Calculated properties

Compound  Space group  Functional  Formation energy [eV per atom]
Ba2InTaO6  Fm-3m  r2SCAN meta-GGA  -2.99
Li3Sc(BO3)2  #14  SCAN  -2.83
Ba8CdNi7F32  P1  r2SCAN+U  -3.27
Ba8IrO2  C2/m  r2SCAN+rVV10  -1.08